Compound; Space group; Case; Method; Remark; Result
dissociative electron attachment to gas-phase OCH3 yielding O⁻ and CH3; -; parent molecule: methoxy radical; PBE0-D3(BJ)//ωB97X-D3(BJ); not checked against measurements; thermochemical threshold at 0 K 2.56 eV
TaN(001)/a-HfO2/TaN(001) MIM structure with 4.8 added oxygen atoms per nm²; -; "Hf atom (bonded to 7 O at 2.04 to 2.38 Å and 1 N at 2.36 Å; 2.5 Å into the amorphous HfO2 from the electrode's outer plane) in a stack"; r²SCAN; "one small model of the interface; the stack has a lower, rebuilt form"; "net atomic charge of Hf from Bader analysis of the ground state 2.70 e; electron gain on the core-hole atom in bands within about 1 eV of the Fermi level 0.42"
H atom transfer from adsorbed CH2CHCHC to the Al-terminated θ-CuAl2(001) surface, leaving CHCHCHC*; -; -; harmonic transition-state theory on optB88-vdW//rev-vdW-DF2; the same calculation in rev-vdW-DF2 missed its lab check on barriers; "log10(k_1/s⁻¹), forward step, T = 200 °C 0.7; log10(k_1/s⁻¹), forward step, T = 300 °C 2.9; log10(k_1/s⁻¹), forward step, T = 400 °C 4.4; log10 of the site-normalized backward rate constant in s⁻¹ at unit coverages, 300 °C 7.6"
the gas-phase dissociative ionization e⁻ + BOCl2 → BOCl⁺ + Cl + 2 e⁻; -; -; B2GP-PLYP-D3(BJ)//ωB97X-D3(BJ); not checked against measurements; thermochemical threshold at 0 K 13.39 eV
amorphous In-Ga-Zn oxide (In:Ga:Zn = 3:1:1); -; "In atom (neighbours O at 2.06, 2.13, 2.16, 2.19 and 2.22 Å; nearest metal In at 3.22 Å; 2.58 Å from the defect) at an O vacancy holding one H (charge 0; as H on metal; the missing O was bonded to 4 In; nearest metals In at 2.1 Å, In at 2.1 Å, In at 2.6 Å, In at 2.6 Å and In at 2.9 Å)"; HSE06 on r2SCAN geometries; "not checked against measurements; a learned potential made the glass; it may ionize in a larger cell; this method's Ga and In couplings were 30 to 70% too small in two measured radicals; the isotropic part lacks core polarization; this form is never the stable one in HSE06"; "¹¹⁵In hyperfine tensor average (A_xx + A_yy + A_zz)/3 296 MHz; smallest-magnitude eigenvalue of the In-115 hyperfine matrix 280 MHz; principal hyperfine parameter A_ii of ¹¹⁵In (second largest in magnitude) 282 MHz; ¹¹⁵In hyperfine coupling tensor principal component (largest in magnitude) 326 MHz"
CoSi; P213; C atoms dispersed at random in the lattice interstices, 3.1 per 100 lattice sites; PBEsol; the interstitials may not be on their most stable site; "typical C–C nearest-neighbor distance 2.75 Å; typical separation of C from its nearest Co neighbour 1.87 Å; typical separation of C from its nearest Si neighbour 1.88 Å; typical Co–Co nearest-neighbor distance 2.67 Å; typical separation of Co from its nearest Si neighbour 2.30 Å; typical Si–Si nearest-neighbor distance 2.68 Å"
F on O's site in amorphous In-Ga-Zn oxide (In:Ga:Zn = 1:3:6); -; at an O site originally bonded to Zn at 1.92 Å, Zn at 1.97 Å, Ga at 2.03 Å, In at 2.23 Å; HSE06; "a learned potential made the glass; not checked against measurements; one site in one model; a lower form of another sort isn't counted"; O vacancy filling energy relative to ½F2 (q = 0 empty, q = +1 filled, E_F at the CBM, negative if exothermic) -4.02 eV
bare Ru(0001); -; "F atom (in F4W; bonded to W, and to Ru of the surface; one of 2 alike) of the adsorbed product of the step WF5* → WF4* + F* (earlier: WF6 dissociates at its bond to F), coverage 0.99 per nm²"; r2SCAN ΔSCF on r2SCAN+rVV10 geometries; "its lab check passed, but had no case like this; the product may have lower forms"; BE(F 1s) relative to the Fermi edge with single-line experimental calibration 684.65 eV
amorphous ZrSiO4; -; reaction Zr-O + H2O → Zr-OH + H-O of one molecule with one Zr-O bond, at one 2.07 Å bond picked for a low transition state, with the attacked Zr bonded to 5 O, and the leaving O to 3 Zr at angles of 99° and 155° to the bond; PBE0-D3(BJ) on r2SCAN+rVV10 geometries; "not checked against measurements; a learned potential made the glass; other bonds change too; the search is unsure in glasses with a metal"; pre-reactive complex energy relative to the separated reactants (free molecule and empty glass) -1.28 eV
InGaZnO4 (amorphous, quench rate = 270 K/ps); -; "O atom (bonded to 2 In and 2 Zn; 2.87 Å from the defect) at interstitial H (charge -1; as a hydroxyl; nearest metals Zn at 2.6 Å, In at 2.7 Å, In at 2.7 Å, In at 2.7 Å and In at 2.9 Å)"; r²SCAN; "such values missed their lab check; a learned potential made the glass; it may ionize in a larger cell; metals trap two of the electrons, and in HSE06 such forms are almost never as stable as charge +1"; "C_Q(¹⁷O) -1.73 MHz; EFG asymmetry parameter η 0.38"
a-InGaZnO (In:Ga:Zn = 5:1:3); -; "Zn atom (neighbours O at 2.06, 2.07, 2.10 and 2.22 Å; H at 1.72 Å; nearest metal Zn at 3.02 Å; 1.72 Å from the defect) at interstitial H (charge -1; as H on metal; nearest metals Zn at 1.7 Å, In at 2.0 Å, In at 3.0 Å, Zn at 3.1 Å and In at 3.5 Å)"; r²SCAN; "such values missed their lab check; a learned potential made the glass; usually not the lowest form at this charge; the sign means little, as η is near 1"; "⁶⁷Zn NQCC (C_Q) 15.3 MHz; EFG asymmetry parameter η 0.97"
gaseous SnBr3; -; -; PBE0-D3(BJ); -; "Sn-Br internuclear separation (center-ligand) 2.489 Å; intrinsic atomic orbital partial charge on the central tin 0.79 e; net Bader charge on the Sn center 1.36 e"
cubic TaC; -; r2SCAN structure; LAK + Boltzmann transport with a constant mean free path; the same calculation in r2SCAN missed its lab check; low-field Hall coefficient R_0 at T = 295 K -0.981 ×10⁻¹⁰ m³/C
3C-SiC; F-43m; Li_C, charge +3, Li relaxed off the site, like an interstitial beside a vacancy; r²SCAN; -; Li displacement from the ideal lattice site 1.73 Å
silanol-terminated SiO2(101) in the α-cristobalite structure, α_OH = 4.9 OH/nm² (single silanols only); -; "reaction O-ZrCl3* + NH3 → O-ZrCl2(NH2)* + HCl (co-reactant's ligand exchange; following O-H* + ZrCl4 → O-ZrCl3* + HCl; the grafted Zr is bonded to one O and one OH of the surface), 1.63 nm² cell"; r2SCAN+rVV10; -; "zero-point energy correction to the activation energy from the adsorbed state -0.20 eV; ZPE(TS) − ZPE(separated reactants) -0.07 eV; zero-point correction to E_ads before reaction 0.12 eV; zero-point vibrational contribution to the energy of reaction, from isolated reactants to isolated products -0.12 eV"
reaction Rh(acac)(CO)2* + O* → Rh(CH3C(O)CHC(CH2)O)(CO)2* + OH* on Rh(111) precovered with 5.1 O per nm²; -; 1.57 nm² cell, acac: acetylacetonate; rev-vdW-DF2; "this method missed its lab check on clean surfaces' barriers; the clean surface's cell may differ in width"; ΔE_a,app (covered − clean), with gas-phase reference states 1.34 eV
bare NiSi(010), in the setting Pnma, whose b is the shortest axis; -; "surface Ni atom (bonded to 4 Si, and to O of the adsorbate; 0.1 Å above the adsorbate-free surface's top heavy atom) beside intact adsorbed EtCOOH, coverage 0.89 per nm²"; PBEsol ΔSCF on r2SCAN+rVV10 geometries; "its lab check passed, but had no case like this; the thin slab distorts; the surface is metastable, as it has a lower form; at best metastable, as a reacted form is lower; a bond of the surface opens"; Ni 2p3/2 chemical shift referenced to the substrate's own Ni 2p3/2 line -0.89 eV
InNiY; P-62m; r2SCAN structure; r²SCAN; -; "ballistic conductance per unit area across the (0001) plane 0.632 ×10¹⁵ S/m²; ballistic conductance per unit area across the (10-10) plane 0.408 ×10¹⁵ S/m²; ballistic conductance per unit area across the (11-20) plane 0.412 ×10¹⁵ S/m²; ballistic conductance per unit area across the (10-11) plane 0.646 ×10¹⁵ S/m²"
Au; Fm-3m; free-standing (111) slab, 0.48 nm thick,, 2 atomic layers, 300 K, current along [1-21]; RPBE on rescaled r2SCAN geometries; not checked against measurements; "width-normalized ballistic conductance at ΔE_F = -0.2 eV 5.10 G₀/nm; width-normalized ballistic conductance at ΔE_F = -0.1 eV 5.43 G₀/nm; width-normalized ballistic conductance at ΔE_F = +0.1 eV 5.63 G₀/nm; width-normalized ballistic conductance at ΔE_F = +0.2 eV 5.63 G₀/nm"
hydroxylated (-111) surface of monoclinic HfO2 with 2.3 terminal and 2.3 bridging OH groups per nm²; -; "surface Hf atom (bonded to 6 O, and to O of the adsorbate; 1.9 Å below the adsorbate-free surface's top heavy atom; one of 2 alike) beside intact adsorbed tricarbonyl(2,3-dimethylbutadiene)ruthenium, coverage 0.76 per nm²"; r2SCAN+rVV10; -; "minimum Hf–O bond length 2.00 Å; longest Hf-O bond distance 2.24 Å; Hf(surface)-O(adsorbate) bond distance 2.48 Å"
polar orthorhombic (Pca21) HfO2 with Y on 6.25% of the cation sites and Ta on 6.25% of the cation sites; -; stress-free, one quasi-random Hf28Y2Ta2O64 cell, uniform polarization reversal through the tetragonal structure; HSE06 on r2SCAN+rVV10 geometries; not checked against measurements; polarization switching barrier 64.5 meV per formula unit
W(110) with a terrace Cl coverage of 3.5 nm⁻²; -; etch step *WO2 + *Cl → WO2Cl(g) (the W is an adatom, and takes Cl from the terrace), 1.13 nm² cell; RPBE//r2SCAN+rVV10; "not checked against measurements; a higher saddle may lie on the way"; "reaction barrier 0.97 eV; E_TS − E_products(ads) 0.67 eV"
Cu; Fm-3m; Al_Cu at the 60° 1/2⟨110⟩ dislocation, Burgers vector 1/2⟨110⟩, line along ⟨110⟩, glide plane (111), one defect per 7.6 Å of line; PBEsol; -; "shortest interatomic distance to Al in the bulk crystal 2.53 Å; Löwdin charge of Al in the bulk -1.29 e"
gas-phase reaction TiCl3(OiPr) → TiHCl3 + Me2CO; -; -; PBE0-D3(BJ); not checked against measurements; "reaction enthalpy at 298 K 248.7 kJ/mol; entropy of reaction at 298 K and 1 bar 173 J/(mol K)"